First-principles data

crystal; space group; system; functional; remark; result
(110) ordered CdS0.75Se0.25 surface; #31; 10.9 Å film; HISS; -; valence band maximum below the vacuum level 6.92 eV
MgLa12In3; #123; neutral La monovacancy (VLa) (site 4 of 5), 32-atom cell, from the pure elements; HSE06; doubtful: it includes the strain energy of another functional's geometry; defect formation energy 1.26 eV
Fe2NiAl3; P4/mmm; Ga substituting for Al (next to 6 Al, 4 Fe and 4 Ni), 1 in 12; PBEsol; -; substitution energy 0.46 eV
(100) TiNi2Cu surface; #59; 8.3 Å film; PBEsol; -; mean density of states in a window of roughly ±0.2 eV centred on EF 0.663 states/eV per atom
W2Si; #140; -; AM05; -; mean density of states in a window of roughly ±0.4 eV centred on EF 0.588 states/eV per atom
PdPtIn2F12; #12; -; rev-vdW-DF2; doubtful: the cell and its end members may not have kept one structure; ΔE_mix vs. C2/m PtInF6 and C2/m PdInF6 -21.09 meV atom⁻¹
HfTi2Fe3IrRh2Ga3; #8; -; MACE-MPA-0 (machine-learned potential); -; "Voigt–Reuss–Hill shear modulus 83.45 GPa; modulus of elasticity (Hill average) 217.8 GPa; ω_max(Γ) of the simulation cell 234.7 1/cm; ΔE_mix vs. Imm2 HfTi2Fe3Rh3Ga3 and Imm2 HfTi2Fe3Ir3Ga3 -0.434 meV atom⁻¹; Poisson's ratio (Voigt–Reuss–Hill average) 0.305; vL (polycrystal) 5.337 km s⁻¹"
ordered W0.5Mo0.5STe; #10; -; optB88-vdW; doubtful: it includes the strain energy of another functional's geometry; heat of formation -0.45 eV/atom